Simulation summary

| Crystal | Space group | System | Method | Result |
|---|---|---|---|---|
| CuGe₂As₃ | Cc | (001) slab, terminated by 3 As over CuGe₂ | r2SCAN | work function Φ 5.61 eV |
| BiCuOSe (bismuth copper selenium oxide) | P4/nmm | (102) slab, terminated by CuO over Se, from the bulk band edges | HSE06 | electron affinity 3.82 eV |